Computed values

Q: What does vdW-DF-cx give for Ca2Ni3O8 in #12?
A: The calculated band gap is 0.54 eV.